- Rb3Na2SiP3 in Cmce: LAK mean atomic volume 27.2 Å³/atom
- Ag2Bi4Se7 in R-3m, rhombohedral: r2SCAN+rVV10 mean atomic volume 26.3 Å³/atom